{"compound": "bare hexagonal La2O3(0001)", "system": "ordered monolayer of the amine C4H11N (R-NH2 → RNH2*, R = butyl), 4.99 molecules per nm², 2 per cell", "method": "r²SCAN+rVV10 on rev-vdW-DF2 geometries", "remark": "not checked against measurements", "reaction energy per molecule (from the uncoated surface and the gas, negative if favourable) [eV]": -0.88}
{"compound": "bare rutile GeO2(110)", "system": "ordered monolayer of the amine C10H6F17N (R-NH2 → RNH2*, R = 1H,1H,2H,2H-perfluorodecyl), 2.8 molecules per nm², 1 per cell", "method": "r²SCAN+rVV10 on rev-vdW-DF2 geometries", "remark": "not checked against measurements; sensitive to the slab's thickness", "reaction energy per molecule (from the uncoated surface and the gas, negative if favourable) [eV]": -2.80}
{"compound": "bare Ni(111)", "system": "ordered monolayer of the phosphonic acid C12H11O3P (R-PO(OH)2 → RPO3H* + ½ H2, R = biphenyl-4-yl), 3.21 molecules per nm², 1 per cell", "method": "r²SCAN+rVV10 on rev-vdW-DF2 geometries", "remark": "not checked against measurements", "reaction energy per molecule (from the uncoated surface and the gas, negative if favourable) [eV]": -2.53, "work function of the uncoated surface [eV]": 5.04}
{"compound": "bare Rh(111)", "system": "ordered monolayer of the phosphonic acid C12H11O3P (R-PO(OH)2 → RPO3H* + ½ H2, R = biphenyl-4-yl), 3.22 molecules per nm², 1 per cell", "method": "BEEF-vdW on rev-vdW-DF2 geometries", "remark": "not checked against measurements", "reaction energy per molecule (from the uncoated surface and the gas, negative if favourable) [eV]": -1.56, "work function of the uncoated surface [eV]": 5.37}
{"compound": "clean rutile TiO2(110) slab", "system": "ordered monolayer of the phosphonic acid C11H25O4P (R-PO(OH)2 → RPO3H* + H*, R = 11-hydroxyundecyl, H* on a surface anion), 2.61 molecules per nm², 1 per cell", "method": "optB88-vdW on rev-vdW-DF2 geometries", "remark": "not checked against measurements; sensitive to the slab's thickness", "reaction energy per molecule (from the uncoated surface and the gas, negative if favourable) [eV]": -3.98}
{"compound": "H-passivated Si(111) surface with one H per top-layer Si", "system": "ordered monolayer of the alkene C8H3F5 (Si-H* + R-CH=CH2 → Si-CH2CH2R*, R = pentafluorophenyl), 3.91 molecules per nm², 2 per cell", "method": "BEEF-vdW on rev-vdW-DF2 geometries", "remark": "not checked against measurements", "reaction energy per molecule (from the uncoated surface and the gas, negative if favourable) [eV]": -1.65}
{"compound": "uncoated MgO(100) substrate", "system": "ordered monolayer of the carboxylic acid C9H18O2 (R-COOH → RCOO* + H*, R = octyl, H* on a surface anion), 4.55 molecules per nm², 2 per cell", "method": "optB88-vdW on rev-vdW-DF2 geometries", "remark": "not checked against measurements", "reaction energy per molecule (from the uncoated surface and the gas, negative if favourable) [eV]": -2.46}
{"compound": "hydroxylated rutile SnO2(110), with 4.7 terminal OH and 4.7 bridging OH per nm²", "system": "ordered monolayer of the silanetriol C4H12O3Si (O-H* + R-Si(OH)3 → O-Si(OH)2R* + H2O, R = butyl), 3.11 molecules per nm², 2 per cell", "method": "optB88-vdW on rev-vdW-DF2 geometries", "remark": "not checked against measurements; sensitive to the slab's thickness; the silanes aren't cross-linked; includes a rearrangement of the surface", "reaction energy per molecule (from the uncoated surface and the gas, negative if favourable) [eV]": -0.97}
{"compound": "pristine (110) facet of Cu", "system": "ordered monolayer of the thiol C10H5F17S (R-SH → RS* + ½ H2, R = 1H,1H,2H,2H-perfluorodecyl), 3.72 molecules per nm², 2 per cell", "method": "rev-vdW-DF2", "remark": "not checked against measurements; without the metal adatoms that real thiolates bind; a thicker slab binds a little more weakly", "reaction energy per molecule (from the uncoated surface and the gas, negative if favourable) [eV]": -2.09, "reaction energy per area (from the uncoated surface and the gas, negative if favourable) [eV/nm²]": -7.8}
{"compound": "pristine (110) facet of Ta", "system": "ordered monolayer of the thiol C12H23F3S (R-SH → RS* + ½ H2, R = 12,12,12-trifluorododecyl), 3.72 molecules per nm², 2 per cell", "method": "BEEF-vdW on rev-vdW-DF2 geometries", "remark": "not checked against measurements", "reaction energy per molecule (from the uncoated surface and the gas, negative if favourable) [eV]": -3.42, "work function of the uncoated surface [eV]": 5.01}
{"compound": "uncoated RuAl(110) substrate", "system": "ordered monolayer of the thiol C11H24OS (R-SH → RS* + ½ H2, R = 11-hydroxyundecyl), 5.32 molecules per nm², 2 per cell", "method": "rev-vdW-DF2", "remark": "not checked against measurements; r2SCAN+rVV10's magnetism here may be an artefact", "reaction energy per molecule (from the uncoated surface and the gas, negative if favourable) [eV]": -3.04, "reaction energy per area (from the uncoated surface and the gas, negative if favourable) [eV/nm²]": -16.2, "work function of the uncoated surface [eV]": 4.94}
{"compound": "4H-SiC(0001) slab whose top Si atoms each carry one OH", "system": "ordered monolayer of the aminosilane C14H16F17NSi (O-H* + R-SiMe2(NMe2) → O-SiMe2R* + HNMe2, R = 1H,1H,2H,2H-perfluorodecyl), 3.05 molecules per nm², 1 per cell", "method": "optB88-vdW on rev-vdW-DF2 geometries", "remark": "not checked against measurements; on the hexagonally stacked one of this polytype's two terraces; the reference surface relaxed to a lower form", "reaction energy per molecule (from the uncoated surface and the gas, negative if favourable) [eV]": -1.32}
{"compound": "adsorbate-free monoclinic HfO2(001) surface", "system": "ordered monolayer of the thiol C6HF5S (R-SH → RS* + H*, R = pentafluorophenyl, H* on a surface anion), 2.53 molecules per nm², 2 per cell", "method": "rev-vdW-DF2", "remark": "not checked against measurements; the surface may rebuild to a lower form; includes a rearrangement of the surface", "reaction energy per molecule (from the uncoated surface and the gas, negative if favourable) [eV]": -1.92, "reaction energy per area (from the uncoated surface and the gas, negative if favourable) [eV/nm²]": -4.9}
{"compound": "pristine (110) facet of W", "system": "ordered monolayer of the carboxylic acid C7H5F9O2 (R-COOH → RCOO* + ½ H2, R = 1H,1H,2H,2H-perfluorohexyl), 2.36 molecules per nm², 1 per cell", "method": "r²SCAN+rVV10 on rev-vdW-DF2 geometries", "remark": "not checked against measurements; a carboxylate has bent over, and binds through its carbon too", "reaction energy per molecule (from the uncoated surface and the gas, negative if favourable) [eV]": -2.96}
{"compound": "bare AlN(10-10)", "system": "ordered monolayer of the carboxylic acid C9H18O2 (R-COOH → RCOO* + H*, R = octyl, H* on a surface anion), 3.24 molecules per nm², 1 per cell", "method": "BEEF-vdW on rev-vdW-DF2 geometries", "remark": "not checked against measurements", "reaction energy per molecule (from the uncoated surface and the gas, negative if favourable) [eV]": -4.86}
{"compound": "uncoated GaN(10-10) substrate", "system": "ordered monolayer of the amine C12H27N (R-NH2 → RNH2*, R = dodecyl), 2.43 molecules per nm², 2 per cell", "method": "r²SCAN+rVV10 on rev-vdW-DF2 geometries", "remark": "not checked against measurements; protons moved, so the layer isn't quite the equation's product", "reaction energy per molecule (from the uncoated surface and the gas, negative if favourable) [eV]": -2.99}